DFT results

| Crystal | Symmetry | System | Functional | Result |
|---|---|---|---|---|
| MgTe | Fm-3m | ε_biax = +1.5% in the (001) plane, all other strains zero | r²SCAN | ⟨dNN⟩ 2.972 Å; shortest Mg–X distance (X in the first shell) 2.972 Å; largest Mg–ligand distance in the first coordination shell 3.017 Å |
| Co₃PtGeSi₃ | R3 | at the lattice parameters of Co₃NiGeSi₃ | r²SCAN | ⟨dNN⟩ 2.313 Å; avg. NN distance at the Pt site (13 neighbors) 2.573 Å |
| AlB2-type VB₂ | P6/mmm | applied [0001]–[1-100] shear of +4.5% | r²SCAN | ⟨dNN⟩ 1.895 Å; shortest V–X distance (X in the first shell) 2.239 Å; largest V–ligand distance in the first coordination shell 2.341 Å |
| CsKIn₂O₂ | Cm | applied [001]–[010] shear of +3.6% | HSE06 | ⟨dNN⟩ 2.421 Å; shortest In–X distance (X in the first shell) 2.184 Å; largest In–ligand distance in the first coordination shell 2.316 Å |
| Pb₃Hg₂SSe₄ | R3m | at the lattice parameters of Cd₃Hg₂SSe₄ | r²SCAN | ⟨dNN⟩ 2.658 Å; avg. NN distance at the Pb site (4 neighbors) 2.790 Å |
| Rb2PtBr6 | Fm-3m | on the lattice of Rb2PtCl6 | HSE06 | ⟨dNN⟩ 2.707 Å; mean first-shell distance at the Br site 2.456 Å |
| Ru2Ni2GeSi | P4mm | on the lattice of Pt2Ni2GeSi | r²SCAN | ⟨dNN⟩ 2.374 Å; avg. NN distance at the Ru site (13 neighbors) 2.808 Å |
| BaCdO₂ | Pnma | at the lattice parameters of SrCdO₂ | r²SCAN | ⟨dNN⟩ 2.302 Å; avg. NN distance at the Ba site (7 neighbors) 2.659 Å |